1. polar orthorhombic hafnia [Pca2_1], Sc atom occupying a Hf lattice site (Sc_Hf), charge 0, spin 1/2, about C1 symmetry, nucleus: Hf with 7 O at 2.03 to 2.24 Å, 2.24 Å from the atom with the most spin: r2SCAN on HSE06 geometries (remark: a lower, rearranged state exists; the electron may be partly the host's own; the isotropic part lacks core polarization) A_iso(¹⁷⁷Hf) -14.7 MHz, ¹⁷⁷Hf anisotropic hyperfine parameter b (A∥ = a + 2b) 0.25 MHz